CaNiTi2O6 in R3 | r2SCAN+U | net magnetization: 0.0 μB per atom
Pt$_{3}$FeZr$_{5}$ in P6$_{3}$/mcm | DFT (r2SCAN) | net magnetization: 0.0 μB per atom